compound, case, theory, remark, result
"SiO2(101) (α-cristobalite, single SiOH: 4.9 nm⁻²)", "Si atom (in a molecule with no bond to the surface; bonded to 3 H and N) of intact adsorbed SiH3(NEt2), coverage 0.61 per nm²", HSE06 ΔSCF on r2SCAN+rVV10 geometries, not checked against measurements, core-level Si 2p3/2 binding-energy shift (relative to Si bonded to 3 H and N in gaseous SiH3(NEt2)) 0.28 eV
bare Cu(100), "Si atom (in Cl3Si; bonded to 3 Cl, and to Cu of the surface) of reacted SiCl4 (split into Cl3Si (on Cu) and Cl (on Cu)), coverage 0.99 per nm²", PBEsol ΔSCF on r2SCAN+rVV10 geometries, not checked against measurements; other products may be lower, EB(Si 2p3/2) + Φ(adsorbate-free surface) − EB(Si 2p3/2 of Si bonded to 4 Cl in gas-phase SiCl4) -3.80 eV
a-Al2O3 with OH coverage of 7.2 nm⁻², "Si atom (in a molecule with no bond to the surface; bonded to N and 3 C) of intact adsorbed SiMe3(NEt2), coverage 0.90 per nm²", PBEsol ΔSCF on r2SCAN+rVV10 geometries, "not checked against measurements; one small patch, and a learned potential made the glass; the surface is metastable, as it has a lower form", core-level Si 2p3/2 binding-energy shift (relative to Si bonded to N and 3 C in gaseous SiMe3(NEt2)) -0.15 eV
β-Si3N4(0001) surface with 6.0 NH2 and 6.0 NH groups per nm², "Si atom (in a molecule with no bond to the surface; bonded to 4 O) of intact adsorbed Si(OEt)4, coverage 0.67 per nm²", PBEsol ΔSCF on r2SCAN+rVV10 geometries, not checked against measurements, core-level Si 2p3/2 binding-energy shift (relative to Si bonded to 4 O in gaseous Si(OEt)4) -0.64 eV
clean Ir(111), "Si atom (bonded to 4 Br, and to Ir of the surface) of intact adsorbed SiBr4, coverage 0.98 per nm²", r2SCAN ΔSCF on r2SCAN+rVV10 geometries, "not checked against measurements; at best metastable, as a reacted form is lower", "EB(Si 2p3/2) + Φ(adsorbate-free surface) − EB(Si 2p3/2 of Si bonded to 4 Br in gas-phase SiBr4) -2.97 eV; Si 2p3/2 binding-energy shift excluding final-state relaxation, with the pre-adsorption surface work function added (reference: Si bonded to 4 Br in gas-phase SiBr4) -0.14 eV; final-state (FS) term of the Si 2p3/2 CLS (ref. Si bound to 4 Br in SiBr4 gas, adsorbate-free surface WF added) -2.83 eV"
clean diamond(100) in the symmetric-dimer (2×1) structure, "Si atom (in C2H6ClSi; bonded to 2 C and Cl, and to C of the surface) of reacted SiMe3Cl (split into C2H6ClSi (on C) and CH3 (on C)), coverage 0.99 per nm²", PBEsol ΔSCF on r2SCAN+rVV10 geometries, not checked against measurements; other products may be lower, Si 2p3/2 core-level shift with respect to Si bound to 3 C and Cl in gaseous trimethylchlorosilane -0.26 eV
clean MgO(100), "Si atom (bonded to 2 H and 2 N, and to O of the surface) of intact adsorbed SiH2(NEt2)2, coverage 0.57 per nm²", r2SCAN ΔSCF on r2SCAN+rVV10 geometries, not checked against measurements, "ΔEB Si 2p3/2 relative to SiH2(NEt2)2 in the gas phase, Si with 2 H and 2 N neighbours -0.81 eV; initial-state part of the Si 2p3/2 shift (relative to Si bonded to 2 H and 2 N in gaseous SiH2(NEt2)2) 0.32 eV; final-state (screening) part of the Si 2p3/2 shift (relative to Si bonded to 2 H and 2 N in gaseous SiH2(NEt2)2) -1.13 eV"
gaseous diiodosilane (SiH2I2), "Si atom (bonded to 2 H and 2 I), isolated molecule", all-electron r2SCAN ΔSCF on r2SCAN+rVV10 geometries, -, Si 2p3/2 binding energy shift relative to Si bonded to 4 H in gas-phase SiH4 0.85 eV
clean m-HfO2(001), "Si atom (bonded to 4 Cl, and to 2 O of the surface) of intact adsorbed SiCl4, coverage 0.95 per nm²", HSE06 ΔSCF on r2SCAN+rVV10 geometries, "not checked against measurements; the surface is metastable, as it has a lower form; at best metastable, as a reacted form is lower", Si 2p3/2 binding energy shift relative to Si bonded to 4 Cl in gas-phase SiCl4 -2.16 eV
dimerized (100) surface of Si0.5Ge0.5 with (2×1) periodicity and one chlorine atom adsorbed on each dimer atom, "Si atom (in SiH3; bonded to 3 H, and to Ge of the surface) of reacted Si2H6 (split into ClH3Si (with Cl from the slab, with no bond to the surface) and SiH3 (on Ge)), coverage 0.82 per nm²", r2SCAN ΔSCF on r2SCAN+rVV10 geometries, not checked against measurements; one random arrangement of the alloy; other products may be lower, "ΔBE(Si 2p3/2) vs. Si bonded to 3 H and Si in Si2H6(g) -1.05 eV; ΔBE_initial-state(Si 2p3/2) vs. Si bonded to 3 H and Si in Si2H6(g) 1.06 eV; relaxation contribution to the Si 2p3/2 chemical shift, referenced to silicon bonded to 3 H and one Si in the free Si2H6 molecule -2.11 eV"
clean TiN(100), "Si atom (in SiH3; bonded to 3 H, and to N of the surface) of reacted SiH3Cl (split into SiH3 (on N and Ti) and Cl (on Ti)), coverage 0.86 per nm²", RPBE ΔSCF on r2SCAN+rVV10 geometries, not checked against measurements; other products may be lower, "Si 2p3/2 CLS (reference: Si bonded to 3 H and Cl in SiH3Cl gas, WF of the adsorbate-free surface added) -3.76 eV"
"hydroxylated monoclinic ZrO2(-111), with 4.5 bridging OH per nm²", "Si atom (bonded to 2 H and N, and to 2 O of the surface) of intact adsorbed SiH3(NiPr2), coverage 0.75 per nm²", PBEsol ΔSCF on r2SCAN+rVV10 geometries, not checked against measurements; a bond of the surface opens, ΔBE(Si 2p3/2) vs. Si bonded to 3 H and N in SiH3(NiPr2)(g) -1.01 eV
clean Au(111), "Si atom (in ClH2Si; bonded to 2 H and Cl, and to Au of the surface) of the adsorbed product of the step SiH2Cl2 → SiH2Cl* + Cl*, coverage 0.86 per nm²", r2SCAN ΔSCF on r2SCAN+rVV10 geometries, not checked against measurements; the real surface's full reconstruction is left out; the product may have lower forms, "work-function-corrected Si 2p3/2 BE shift (adsorbate-free surface Φ added) relative to Si coordinated by 2 H and 2 Cl in gas-phase SiH2Cl2 -3.60 eV; initial-state ΔBE of Si 2p3/2 (reference: Si bonded to 2 H and 2 Cl in SiH2Cl2 vapor, work function of the adsorbate-free surface added) -0.54 eV; final-state (screening) part of the Si 2p3/2 shift (relative to Si bonded to 2 H and 2 Cl in gaseous SiH2Cl2, after adding the adsorbate-free surface's work function) -3.06 eV"